Sn on the Sb site (Sn(Sb)) in GaNi2Ti2Sb [No. 122] (in the growth that favours it most) was studied in r2SCAN with HSE06 band edges, where its ΔHf (EF = E_VBM + Eg/2) equals 0.45 eV.
Within r2SCAN with HSE06 band edges, an interstitial H atom (H(i)) in Ag3NSeO3 [No. 161] (in equilibrium with the phases into which the crystal would decompose) (remark: further charges may be stable) is found to have a ΔHf (EF = E_VBM + Eg/2) of 0.96 eV.
Within r2SCAN with HSE06 band edges, a vacant S site (Va(S)) in Zn4SeS3 [No. 215] is found to have a (2+/0) charge transition level above the VBM of 1.56 eV, a (2+/0) charge transition level below the CBM of 1.46 eV, an acceptor ionization energy (0/1-) of 2.53 eV, a (0/1-) charge transition level below the CBM of 0.50 eV, a (1-/2-) charge transition level above the VBM of 2.55 eV and a (1-/2-) charge transition level below the CBM of 0.48 eV.
The (011) surface of NiZnAgF6 [No. 15] (top layer F, then 2 F, from the bulk band edges) was studied in HSE06, where its valence band maximum below the vacuum level equals 8.68 eV.
Within r2SCAN with HSE06 band edges, Cl on the O site (Cl(O)) in TiSr6O8 [No. 225] (site 24e at 0.2 0 0) (remark: further charges may be stable) is found to have a number of singly occupied orbitals in the +1 charge state of 0.00 and a number of singly occupied orbitals in the 0 charge state of 1.
The (100) surface of cubic double perovskite barium magnesium tungstate (top layer a half-occupied layer of Ba, then O, from the bulk band edges) was studied in HSE06, where its E_vac − E_CBM equals 0.25 eV.
F on the Te site (F(Te)) in HgTe (mercuric telluride) [No. 154] (in the growth that favours it most) was studied in r2SCAN+rVV10 with HSE06 band edges, where its ΔHf (EF = E_VBM + Eg/2) equals 0.71 eV.
A substitutional Er impurity at the In site in ZB indium(III) phosphide (Δμ at the growth limit of lowest defect ΔHf) was studied in r2SCAN+rVV10 with HSE06 band edges, where its ΔHf (EF = E_VBM + Eg/2) equals 1.65 eV.
Cl on the O site (Cl(O)) in Al4GeO8 [No. 12] (site 4i at 0.44 0 0.08) was studied in HSE06 (remark: further charges may be stable), where its (1+/1-) charge transition level above the VBM equals 4.92 eV and its (1+/1-) charge transition level below the CBM equals 1.03 eV.
The (110) surface of SrS (strontium sulphide) [No. 221] (top layer SrS, then SrS, from the bulk band edges) was studied in HSE06, where its valence band maximum below the vacuum level equals 4.42 eV.
Within r²SCAN, the (110) surface of BeZnS2 [No. 33] (top layer BeS, then BeS and, on the other side, top layer S, then Be) is found to have a mean E_surf of 0.55 J/m^2, an E_CBM − ESS (lowest unoccupied surface state) of 0.14 eV and a mean direction-averaged surface stress (tensile positive) of 0.2 N/m.
Within r²SCAN, the (100) surface of Zr3Zn [Pm-3n] (ending in half a plane of Zr over Zr2Zn) is found to have a mean of the two principal surface stresses (tension positive) of 1.4 N/m.
Within r²SCAN, the (20-1) surface of HfTi5C5 [C2/m] (ending in Ti over HfC3) is found to have a workfunction of 3.77 eV.
Within r²SCAN, the (20-1) surface of Fe4Mn8Y [No. 8] (top layer YFe2, then 2 Mn, Mn and Mn) is found to have a workfunction of 3.48 eV.
Within r²SCAN, a neutral vacant P site (Va(P)) in zincblende gallium(III) phosphide (P-rich) is found to have an energy of formation with atoms fixed at their unrelaxed positions of 4.30 eV and a total moment difference (final − initial) of 1 Bohr magnetons.
An interstitial H atom (H(i)) in MoErO4Cl [No. 12] was studied in r2SCAN with HSE06 band edges, where its number of singly occupied orbitals in the +1 charge state equals 0.00, its number of singly occupied orbitals in the 0 charge state equals 1 and its number of singly occupied orbitals in the -1 charge state equals 0.00.